Calculated properties

(100) ordered GaP0.4As0.6 surface in Imm2, t_film = 5.9 Å by DFT (PBEsol) => ionization energy 5.15 eV
ordered In0.25Ga0.75P0.5Sb0.5 in Cm by SevenNet-0 (machine-learned potential) => shear modulus (Hill average) 18.39 GPa, Young's modulus (Hill average) 48.97 GPa, highest zone-centre vibration of the computed cell 322.8 cm⁻¹, Poisson's ratio (Hill average) 0.331, Vickers hardness (empirical estimate) 2.777 GPa, longitudinal speed of sound in a polycrystal 3.838 km/s